Task: estimate the HSE result for orthorhombic SrInGaO4 (No. 74) (on the lattice of BaInGaO4).
Answer: mean distance to the nearest neighbour 2.138 Å and mean distance from the Sr site to its 4 nearest neighbours 2.369 Å

Q: What does r2SCAN+rVV10 give for trigonal SnCdSe2 (No. 156) (on the lattice of SnZnSe2)?
A: The mean distance to the nearest neighbour is 2.618 Å and the mean distance from the Cd site to its 3 nearest neighbours is 2.517 Å.

Q: What does r²SCAN give for monoclinic Cs2NiRhS4 (No. 13) (-3% uniaxial strain along [010], other dimensions held)?
A: The mean distance to the nearest neighbour is 2.618 Å, the shortest distance from Cs to its first shell of neighbours is 3.322 Å and the longest distance from Cs to its first shell of neighbours is 3.683 Å.

Task: estimate the r²SCAN result for Tl-2212 (Ba2CaCu2Tl2O8) (+2.4% uniaxial strain along [100], other dimensions held).
Answer: mean distance to the nearest neighbour 2.111 Å, shortest distance from Cu to its first shell of neighbours 1.924 Å and longest distance from Cu to its first shell of neighbours 1.970 Å

Q: What does HSE06+D3 give for tetradymite (Bi2Te2S) (No. 166) (+6.75% shear strain between [1-100] and [0001])?
A: The mean distance to the nearest neighbour is 2.997 Å, the shortest distance from Te to its first shell of neighbours is 3.010 Å and the longest distance from Te to its first shell of neighbours is 3.022 Å.

Q: What does r2SCAN+D3(BJ) give for trigonal Ge3TeSSe4 (No. 156) (on the lattice of Pt3TeSSe4)?
A: The mean distance to the nearest neighbour is 2.596 Å and the mean distance from the Ge site to its 6 nearest neighbours is 2.607 Å.

Q: What does r²SCAN give for V2Au2Al3Ga (Fmmm) (on the lattice of Ti2Au2Al3Ga)?
A: The mean distance to the nearest neighbour is 2.775 Å and the mean distance from the V site to its 12 nearest neighbours is 2.814 Å.

Task: estimate the r²SCAN result for trigonal GaAlNBi (No. 156) (on the lattice of GaAlNSb).
Answer: mean distance to the nearest neighbour 2.117 Å and mean distance from the Bi site to its 4 nearest neighbours 2.666 Å